Simulation summary

- Ga_Si near the a-SiO<sub>2</sub>/a-InGaZnO<sub>4</sub> interface, 0.3 Å into the amorphous SiO2 from interface 2, at a site bonded to 4 O: TASK (remark: one site in one model; one charge is only metastable; the same calculation in HSE06 missed its lab check) (0/-1) charge transition level above the VBM of amorphous InGaZnO<sub>4</sub> -0.13 eV